First-principles data

Crystal & Symmetry & Case & Method & Remark & Result \\
\hline
α-quartz silica & - & P–F defect pair (PSi–FO), charge +1, spin 1/2, about C1 symmetry, nucleus: O with 1 P at 1.54 Å and 1 Si at 1.69 Å, 1.54 Å from the atom with the most spin & PBEsol on HSE06 geometries & this charge is never the stable one & isotropic ¹⁷O hyperfine constant A$_{iso}$ -41.5 MHz; ¹⁷O axial hyperfine parameter b with A∥ = a + 2b -19.3 MHz; ¹⁷O C$_{Q}$ -6.42 MHz; atomic spin population (Voronoi partitioning) 0.109 electrons \\
monoclinic hafnium oxide & P2$_{1}$/c & As dopant on a Hf site (AsHf), charge 0, spin 1/2, about C1 symmetry, nucleus: O with 3 Hf at 2.13 to 2.23 Å and 1 As at 2.28 Å, 2.28 Å from the atom with the most spin & r2SCAN on HSE06 geometries & this charge is never the stable one; in a test radical the isotropic part was over 25% off the all-electron value & isotropic ¹⁷O hyperfine constant A$_{iso}$ -46.2 MHz; ¹⁷O axial hyperfine parameter b with A∥ = a + 2b -20.3 MHz \\